Simulation summary

formula  space group  system  method  remark  result  lab value
monoclinic ZrO2  -  Ca substituting for Zr (Ca_{Zr}), spin magnetic moments of 1 and 0 μB in charge states -1 and -2, respectively  HSE  one charge is never the lowest (negative U); the carrier changes its orbital on the way; such barriers missed their lab check, and real ones can be far lower  classical electron trapping barrier from configuration-coordinate potential energy curves, defect charge -1 before capture 1.95 eV  -
substitutional oxygen on the sulfur sublattice of a suspended 2H-MoS2 monolayer at 2% compressive biaxial strain  -  -  HSE  such sites, shapes and spins missed their lab check  spin magnetic moment per supercell, charge state 0 0.0 μ_B; dNN(O–Mo), q = 0 2.03 Å; Bader (QTAIM) charge of the O atom, q = 0 -1.07 e  -
isolated Ru adatom on 1 ML pseudomorphic Cu/Ru(0001)  -  -  RPBE  the same calculation in r2SCAN+rVV10 missed its lab check on metal adatoms; the adatom is metastable, as it's lower once it enters or rearranges the surface; it's partly embedded in the top layer; the added element's arrangement is assumed  adatom adsorption energy, E_ads = E(slab+atom) − E(slab) − E(atom) -3.255 eV  -
ionizing electron collision that splits a free BiBr molecule to give Br + Bi⁺ + 2e  -  -  PBE0-D3(BJ)//ωB97X-D3(BJ)  not checked against measurements; an atom's spin-orbit lowering may be too small  thermochemical onset at 0 K 10.08 eV  -
zinc-blende GaAs  No. 216  Ti substituting for Ga (Ti_{Ga}), spin magnetic moments of 1 and 2 μB in charge states 0 and -1, respectively  DD-r2SCAN  -  (0/−) level relative to the valence band maximum 1.14 eV; (0/−) level's depth below the conduction band minimum 0.21 eV  GaAs (F-43m): defect level above the valence band = 1.29 eV (for Ti, acceptor (-/0), substitutional on cation site)
polar orthorhombic (Pca21) ZrO2 with Ce on 9.38% of the cation sites  -  stress-free, one quasi-random Zr29Ce3O64 cell, uniform polarization reversal with oxygen crossing the cation planes, through Pbcm  r2SCAN+rVV10  -  V/N_cation at the transition state 33.76 Å^3; calculated band-gap energy (at the transition state) 2.36 eV  -
gas-phase reaction HCl + Si(NH2)(OSiH3)3 → NH3 + SiCl(OSiH3)3  -  second reactant: a molecular model of an amino group on oxide; surface modeled: silicon oxynitride  ωB97X-D3(BJ)  -  length of the newly formed H–N bond in the first product 1.01 Å; H-N Mayer BO (bond formed, product 1) 1.00; length of the newly formed Si–Cl bond in the second product 2.06 Å; second-product Mayer bond order for the newly created Si–Cl bond 1.12; Hirshfeld partial charge on Si at the reaction center of the second product 0.57 e  -
NiSi2  No. 225  random distribution of Si on the Ni sublattice, concentration 9% on the nickel sublattice, 2.9 per 100 sites overall, frozen ions, orientationally averaged  PBEsol + Kubo-Greenwood  not checked against measurements  residual electrical resistivity 40.3 micro-ohm cm; residual resistivity per unit defect concentration 14 μΩ cm per % of sites  -
clean TiN(100) surface  -  MoOCl4 adsorbed on a full inhibitor layer of ethanol (bound by EtOH → C2H5O* + ½ H2; 6.7 per nm²), less one molecule per cell,, 1.78 nm² surface unit cell, gas-phase pressure of 10 Pa  transition-state theory on optB88-vdW//r2SCAN+rVV10  not checked against measurements; with estimated vibrations  log10 of the equilibrium site occupancy (fraction of sites) by the intact molecule at 400 °C, neglecting reactions 0.0  -
reaction ZrH3(SH)(g) + e⁻ → ZrH2(SH)⁺(g) + H⁻(g) + e⁻  -  -  B2GP-PLYP-D3(BJ)//ωB97X-D3(BJ)  not checked against measurements  thermochemical onset at 0 K 9.63 eV  -
low-density a-InGaZnO4 (ρ = 4.75 g/cm³)  -  Zn atom (bonded to 4 O; 3.53 Å from the defect) at an O vacancy (charge +2; the missing O was bonded to 1 In, 1 Ga and 1 Zn; nearest metals In at 2.3 Å, Zn at 2.4 Å, Ga at 2.7 Å, Zn at 2.9 Å and Zn at 3.5 Å)  HSE06 on r2SCAN geometries  such values missed their lab check; a learned potential made the glass; includes a lasting rearrangement of the glass  ⁶⁷Zn quadrupolar coupling constant C_Q -24.4 MHz  -
AlMe3 adsorbed on bare α-MoO3(010)  -  undissociated, 0.77 molecules/nm²  r2SCAN+rVV10  not checked against measurements; the gap nearly closes, so it's sensitive to the cell and method; at best metastable, as a reacted form is lower in r2SCAN+rVV10  adsorption energy referenced to half a gas-phase Al2Me6 dimer -0.30 eV  -
BN  No. 216  1/2[1-10](111) slip, slip between the widely spaced atomic planes (shuffle)  r²SCAN  -  magnitude of the slip vector 2.552 Å  -
hydroxylated m-HfO2(-111) surface (OH coverage: 2.3 nm⁻² terminal, 2.3 nm⁻² bridging)  -  band of the Si-N stretch of N bonded to two C, Hf and Si (mixed with the skeletal bend at N bonded to two C, Hf and Si; symmetric Si-C stretch of CH3 bonded to Si; one mode per cell) at the reacting site after the step O-H* + SiMe2(NMe2)2 → O-SiMe2(NMe2)* + HNMe2, slab model with a cell area of 1.3 nm²  GGA-PBEsol  not checked against measurements; the product may have lower forms  infrared band strength per cell for out-of-plane polarisation 12 km/mol  -
lone Al atom on unsupported monolayer 1H-MoS2 with one S vacancy on the upper face, under 2% in-plane biaxial tension  -  adsorption site on approach from below  r2SCAN+rVV10  -  QTAIM charge of Al 1.01 e; atomic moment of aluminum by Hirshfeld analysis 0.01 μ_B; M_tot 1 μ_B; d_min(Al–S) 2.54 Å; d_min(Al–Mo) 3.20 Å  -
reaction Mo((CH3)3CN)2Cl2* + SiH3* → Mo((CH3)3CN)2Cl* + SiH3Cl* on Mo(110)  -  -  harmonic transition-state theory on rev-vdW-DF2  this method missed its lab check on barriers; only an estimate, as no saddle converged  log10(kf/s⁻¹) at 200 °C, per site at unit coverages 3.9; log10(kf/s⁻¹) at 300 °C, per site at unit coverages 5.3; log10(kf/s⁻¹) at 400 °C, per site at unit coverages 6.3; base-10 logarithm of the per-site reverse rate constant in s⁻¹ at 300 °C and unit coverages 12.2  -
gaseous HfCl4(C2H4)  -  name: tetrachloro(ethylene)hafnium  ωB97M-V without VV10//ωB97X-D3(BJ)  -  net dipole moment 3.27 D  -
amorphous SiO2 with 4.1 OH groups/nm²  -  C atom (in a molecule with no bond to the surface; bonded to H and 2 O) of intact adsorbed HCOOH, surface coverage 0.69 nm⁻²  r2SCAN ΔSCF on r2SCAN+rVV10 geometries  not checked against measurements; one small patch, and a learned potential made the glass; the surface is metastable, as it has a lower form  initial-state part of the C 1s shift (relative to C bonded to H and 2 O in gaseous HCOOH) 0.94 eV  -
gaseous SeMeBr  -  name: bromo(methyl)selenium  binary-encounter-Bethe (BEB) theory on Hartree-Fock orbitals with an ωB97M-V threshold  not checked against measurements  total cross section for ionization by electron impact at 70 eV 11.1 Å²; total cross section for ionization by electron impact at 100 eV 10.4 Å²; total cross section for ionization by electron impact at 200 eV 7.82 Å²; total cross section for ionization by electron impact at 500 eV 4.39 Å²; total cross section for ionization by electron impact at 1000 eV 2.61 Å²  -
anatase TiO2 with 1 Ti replaced by Sn in a supercell of 8 formula units  -  stress-free P-42m crystal, ideal anatase frame, a no longer than b  GGA-PBEsol  not checked against measurements  unit-cell dimension a 3.787 Å; cell parameter along the b axis 3.787 Å; c lattice parameter 9.752 Å; volume per f.u. 34.97 Å^3  -
wurtzite-structure AlN containing 8.33 at.% calcium and 8.33 at.% silicon relative to total cations  -  (0001) thin film under -3% biaxial strain, one quasirandom Al40Ca4Si4N48 supercell  r2SCAN+rVV10  -  mean Z*⊥(Al), perpendicular to c 2.54 e; average Born effective charge of Al, ∥ c 2.68 e; mean Z*⊥(Ca), perpendicular to c 2.21 e; average Born effective charge of Ca, ∥ c 2.23 e; mean Z*⊥(Si), perpendicular to c 3.10 e; average Born effective charge of Si, ∥ c 3.32 e  -
clean (110) facet of W  -  reaction HfCl4 → HfCl3* + Cl* at a full inhibitor layer of benzaldehyde (bound by benzaldehyde → C7H5O* + ½ H2; 2.0 per nm²), 1.48 nm² periodic slab model  optB88-vdW//r2SCAN+rVV10  not checked against measurements; the inhibitors move aside, over an unknown barrier  reaction energy with the products still adsorbed, referenced to the separated reactants -1.35 eV  -
interstitial hydrogen in amorphous indium gallium zinc oxide (In:Ga:Zn = 4:1:1)  -  174-atom model no. 4  HSE  a learned potential made the glass; not checked against measurements; the RPA puts such levels lower in energy  energy below the CB edge at which the formation energies of the most stable +1 site and the most stable -1 site cross (hydride only for charge -1) -1.15 eV  -
YRh2Si  P63/mmc  r2SCAN structure  LAK  -  ρλ along the a axis at constant λ 63.8 ×10⁻¹⁶ Ω m²; c-axis ρ₀λ figure of merit in the constant-mean-free-path approximation 11.7 ×10⁻¹⁶ Ω m²; ρ0λ from the directionally averaged conductivity in the constant-mean-free-path approximation 25.8 ×10⁻¹⁶ Ω m²  -